First-principles data

When rhombohedral Sn₂Si₃ (space group #166) is calculated with DFT-PBEsol, the density is 4.190 g/cm^3, the average nearest-neighbour interatomic distance is 2.506 Å, the unit-cell parameter a is 4.160 Å, the c-axis length is 51.04 Å and the average Sn-site bond length (4 nearest neighbors) is 2.575 Å.
When monoclinic SnCu₂Ag (space group #6) (uniaxial strain ∥ [001]: +3.6%) is calculated with DFT-PBE, the N(E) within ~0.2 eV of EF is 0.249 states/eV per atom and the uniaxial stress (tension positive) is 1.591 GPa.